According to r²SCAN, Ta2La3N5S2 [#139] (remark: has imaginary modes) has an electronic part of the relative permittivity (ε_el) of 10.3, a refractive index n of 3.22, a n_max − n_min of 0.458, a sub-gap reflectivity R of 0.276, an electronic polarizability of 35.2 Å³ per formula unit and a highest polar LO phonon frequency of 979 1/cm. At the r2SCAN+U and HSE06 level, CoMg2F6 [#146] shows an electronic part of the relative permittivity (ε_el) of 1.99, a lattice contribution to the permittivity ε_latt of 2.79, a refractive index n of 1.41, a n_max − n_min of 0.019, a sub-gap reflectivity R of 0.029 and an electronic polarizability of 6.40 Å³ per formula unit. At the HSE level, RuLi3O4 [#13] shows an electronic part of the relative permittivity (ε_el) of 4.75, a refractive index n of 2.18, a n_max − n_min of 0.365, a sub-gap reflectivity R of 0.138 and an electronic polarizability of 9.41 Å³ per formula unit. At the r2SCAN+U and HSE06 level, AlNiS2 [#24] shows an electronic part of the relative permittivity (ε_el) of 6.01, a lattice contribution to the permittivity ε_latt of 1.79, a refractive index n of 2.45, a n_max − n_min of 0.129, a sub-gap reflectivity R of 0.177 and an electronic polarizability of 11.0 Å³ per formula unit. At the HSE level, In4Se3S [P63mc] shows an electronic part of the relative permittivity (ε_el) of 6.68, a refractive index n of 2.58, a n_max − n_min of 0.132, a sub-gap reflectivity R of 0.195 and an electronic polarizability of 35.9 Å³ per formula unit. At the HSE level, EuOF [R-3m] shows an electronic part of the relative permittivity (ε_el) of 3.32, a refractive index n of 1.82, a n_max − n_min of 0.062, a sub-gap reflectivity R of 0.085 and an electronic polarizability of 4.39 Å³ per formula unit. According to r²SCAN, ZnCaO2 [#152] has an electronic part of the relative permittivity (ε_el) of 3.63, a refractive index n of 1.91, a n_max − n_min of 0.006, a sub-gap reflectivity R of 0.097, an electronic polarizability of 6.13 Å³ per formula unit and a highest polar LO phonon frequency of 631 1/cm. According to HSE, Ti5Sr4BaO15 [#123] has an electronic part of the relative permittivity (ε_el) of 5.15, a refractive index n of 2.27, a n_max − n_min of 0.000, a sub-gap reflectivity R of 0.151 and an electronic polarizability of 41.9 Å³ per formula unit. According to HSE, AgRbO [#139] has an electronic part of the relative permittivity (ε_el) of 3.28, a refractive index n of 1.81, a n_max − n_min of 0.178, a sub-gap reflectivity R of 0.083 and an electronic polarizability of 7.54 Å³ per formula unit. At the HSE level, CaAl6S4O28H12 [#166] shows an electronic part of the relative permittivity (ε_el) of 2.51, a refractive index n of 1.59, a n_max − n_min of 0.017, a sub-gap reflectivity R of 0.051 and an electronic polarizability of 36.8 Å³ per formula unit. According to r²SCAN, Zn2Sr2O2TeS [#156] has an electronic part of the relative permittivity (ε_el) of 4.99, a lattice contribution to the permittivity ε_latt of 6.01, a refractive index n of 2.23, a n_max − n_min of 0.259, a sub-gap reflectivity R of 0.145 and an electronic polarizability of 23.2 Å³ per formula unit. At the HSE level, NbVO4 [P2/c] shows an electronic part of the relative permittivity (ε_el) of 5.46, a refractive index n of 2.34, a n_max − n_min of 0.122, a sub-gap reflectivity R of 0.160 and an electronic polarizability of 9.36 Å³ per formula unit. At the HSE level, olivine-type YbNaGeO4 shows an electronic part of the relative permittivity (ε_el) of 3.00, a refractive index n of 1.73, a n_max − n_min of 0.039, a sub-gap reflectivity R of 0.072 and an electronic polarizability of 8.96 Å³ per formula unit. At the HSE level, NbSnO4 [#8] shows an electronic part of the relative permittivity (ε_el) of 5.31, a refractive index n of 2.30, a n_max − n_min of 0.046, a sub-gap reflectivity R of 0.156 and an electronic polarizability of 11.2 Å³ per formula unit. According to r²SCAN, NaSr3BiO6 [R-3c] has an electronic part of the relative permittivity (ε_el) of 3.69, a lattice contribution to the permittivity ε_latt of 9.58, a refractive index n of 1.92, a n_max − n_min of 0.037, a sub-gap reflectivity R of 0.099 and an electronic polarizability of 19.0 Å³ per formula unit. According to HSE, brannerite-type MgV2O6 [C2/m] has an electronic part of the relative permittivity (ε_el) of 4.31, a refractive index n of 2.08, a n_max − n_min of 0.303, a sub-gap reflectivity R of 0.123 and an electronic polarizability of 12.7 Å³ per formula unit. At the HSE level, Sn2CaN2 [#166] shows an electronic part of the relative permittivity (ε_el) of 8.25, a refractive index n of 2.87, a n_max − n_min of 0.534, a sub-gap reflectivity R of 0.234 and an electronic polarizability of 15.4 Å³ per formula unit. According to HSE, Tl6Si2O7 [P-3] has an electronic part of the relative permittivity (ε_el) of 4.24, a refractive index n of 2.06, a n_max − n_min of 0.012, a sub-gap reflectivity R of 0.120 and an electronic polarizability of 40.3 Å³ per formula unit. According to r2SCAN and HSE06, VCo3Se2S2 [#35] has an electronic part of the relative permittivity (ε_el) of 13.3, a lattice contribution to the permittivity ε_latt of 0.43, a refractive index n of 3.65, a n_max − n_min of 0.994, a sub-gap reflectivity R of 0.325 and an electronic polarizability of 30.1 Å³ per formula unit. According to HSE, Al3Sr3N5 [#2] has an electronic part of the relative permittivity (ε_el) of 4.67, a refractive index n of 2.16, a n_max − n_min of 0.050, a sub-gap reflectivity R of 0.135 and an electronic polarizability of 21.2 Å³ per formula unit. According to r²SCAN, zirconium phosphate sulfate [#9] has an electronic part of the relative permittivity (ε_el) of 2.78, a lattice contribution to the permittivity ε_latt of 5.33, a refractive index n of 1.67, a n_max − n_min of 0.028, a sub-gap reflectivity R of 0.063 and an electronic polarizability of 23.3 Å³ per formula unit. At the HSE level, barium hexaselenodiphosphate(IV) [#14] shows an electronic part of the relative permittivity (ε_el) of 5.47, a refractive index n of 2.34, a n_max − n_min of 0.104, a sub-gap reflectivity R of 0.161 and an electronic polarizability of 40.9 Å³ per formula unit. According to HSE, RuFeTiSi [#216] has an electronic part of the relative permittivity (ε_el) of 18.8, a refractive index n of 4.34, a n_max − n_min of 0.000, a sub-gap reflectivity R of 0.391 and an electronic polarizability of 10.1 Å³ per formula unit. According to HSE, BaGe7P12 [#148] has an electronic part of the relative permittivity (ε_el) of 10.6, a refractive index n of 3.26, a n_max − n_min of 0.250, a sub-gap reflectivity R of 0.282 and an electronic polarizability of 79.5 Å³ per formula unit.